SSc$_{3}$Se$_{2}$ (space group Immm, orthorhombic) by DFT-LDA → density of states within about 0.2 eV of the Fermi energy 0.540 states/eV per atom
CdMg$_{2}$Se$_{4}$Zn (space group P3m1, trigonal) by TASK → calculated maximum gap around the Fermi energy 2.850 eV, calculated occupied-unoccupied gap 2.850 eV